Calculated properties

crystal & symmetry & case & functional & result \\
\hline
PtPd3Ni2 & #123 & - & r2SCAN meta-GGA & net magnetic moment 0.5 μB per atom \\
V2SnBr6 & #17 & - & r2SCAN meta-GGA & net magnetic moment 0.0 μB per atom \\
Ta2VCdP2S2 & R-3m & (0001) surface & r2SCAN meta-GGA & surface energy 0.2 J/m² \\
Ni2As(130) surface & #36 & ISPIN = 1 & r2SCAN meta-GGA & surface energy 1.3 J/m² \\
Bi2CuO4 & P4/ncc & - & r2SCAN meta-GGA & bulk modulus 61 GPa \\
Zn2NH2F3 & #38 & - & r2SCAN meta-GGA & volume 11 Å³ per atom \\
In32Sb2Te15S31 & #1 & - & HSEsol & formation energy -0.5 eV per atom \\
Bi5Y9O5 & #85 & - & r²SCAN+rVV10 & density 7.29 g/cm³; energy above competing phases -13 meV/atom; cohesive energy 5.82 eV/atom; states at Fermi level 0.25 per eV per atom \\
Nb8Mn3O16 & #53 & - & r²SCAN+U & density 5.84 g/cm³; energy above competing phases 37 meV/atom; states at Fermi level 0.21 per eV per atom \\
LuAsO4 (lutetium arsenate) & #141 & - & r2SCAN meta-GGA & bulk modulus 151 GPa \\
GaCo3WV2Ge2 & #44 & - & r2SCAN meta-GGA & computed band gap 0.7 eV \\
PtTiSi & #216 & - & HSE06 hybrid DFT & computed least direct gap 2.67 eV \\
AlCaC & #166 & - & r²SCAN+rVV10 & volume 17 Å³ per atom \\
Cu2Si2O5 & Aea2 & - & r²SCAN+U+rVV10 & computed least direct gap 2.43 eV \\
NaAgBeGeO4 & Pc & Zn on Be's site & the study of a defect (r²SCAN, against HSE06's band edges, with one trapped carrier's self-interaction removed) & defect's formation energy in mid-gap, under the growth that favours it 0.23 eV \\
PdRh3Fe2(001) surface & #123 & - & r2SCAN meta-GGA & surface energy 2.1 J/m² \\